Simulation summary

We ran MS-B86bl on CaCrF6 [R-3] and found that its near-Fermi-level density of states (DOS, window half-width ≈ 0.2 eV) is 0.941 states/eV per atom, its electron spin polarization in an energy window around E_F is 100 % and its maximum spin magnetic moment on a single atom is 1.967 Bohr magnetons. When tetragonal YOs2GeAs [I4mm] is calculated with MACE-MPA-0 (machine-learned potential) (remark: without LO-TO splitting), the maximum zone-center phonon frequency (no LO-TO splitting) is 239 cm-1. When wurtzite boron phosphide [P63mc] (-0.8% uniaxial strain along [11-20]) is calculated with PET-OMat-S (machine-learned potential), the lowest optical-branch frequency at the BZ center (negative for an imaginary mode) is 211.7 cm-1. We ran r2SCAN on orthorhombic Ca2PdCuAl4 [Amm2] and found that its near-Fermi-level density of states (DOS, window half-width ≈ 0.2 eV) is 0.365 states/eV per atom. When monoclinic MgCu2SnSe3Te [Cm] is calculated with r2SCAN (remark: without LO-TO splitting), the maximum zone-center phonon frequency (no LO-TO splitting) is 289 cm-1. We ran PET-MAD-S 1.6 (machine-learned potential) on trigonal NaTl2GaF6 [P-3m1] and found that its average volume per atom is 18 Å³ per atom. We ran LDA on hexagonal TaNi6In [P-6m2] and found that its near-Fermi-level density of states (DOS, window half-width ≈ 0.2 eV) is 0.443 states/eV per atom. We ran PBEsol on Na3In3SeS5 [P31m] (at 1 GPa) (remark: without LO-TO splitting) and found that its maximum zone-center phonon frequency (no LO-TO splitting) is 280 cm-1. When monoclinic BiIn2ScTe6 [Cm] is calculated with r²SCAN+D3(BJ), the electron band mass is 0.27 m0. We ran PBEsol on BiGaF6 [R-3] (+1% biaxial strain in the (11-20) plane, other dimensions held) and found that its computed energy gap is 4.7 eV. We ran evGW@r²SCAN on tetragonal Ba2InO3Br [P4/nmm] (+2% biaxial strain in the (001) plane) and found that its computed energy gap is 3.5 eV. We ran PBEsol on HSE06 bands + spin-orbit coupling on cubic cadmium telluride (+2% biaxial strain in the (111) plane) and found that its 300 K electron mobility averaged over x, y and z is 1146 cm² V⁻¹ s⁻¹, its μ_n (∥ strain plane, avg., 300 K) is 1147 cm² V⁻¹ s⁻¹, its μ_e,⊥(300 K) along the strain-plane normal is 1144 cm² V⁻¹ s⁻¹, its μ_h (300 K, directional average) is 122.5 cm² V⁻¹ s⁻¹, its ⟨μ_h⟩ in the strained plane (300 K) is 79.19 cm² V⁻¹ s⁻¹ and its μ_h,⊥ (⊥ to strained plane, T = 300 K) is 209.3 cm² V⁻¹ s⁻¹. In experiments on unstrained CdTe (F-43m), the hole mobility is 100 cm²/(V s) (maximum value). In experiments on unstrained CdTe (zincblende, F-43m), the electron mobility is 1000 cm²/(V s) (300 K).